Computed values

Within HSE06, Mn replacing Ga (Mn_Ga) in hexagonal GaN (charge +1, spin 3/2, about Cs symmetry, nucleus: Ga with 4 N at 1.93 to 2.00 Å, 3.21 Å from the atom with the most spin, mean of 2 alike) (remark: the isotropic part lacks core polarization) is found to have an isotropic ⁶⁹Ga hyperfine coupling a of 26.3 MHz and an axial ⁶⁹Ga hyperfine coupling b (A∥ = a + 2b) of 1.52 MHz.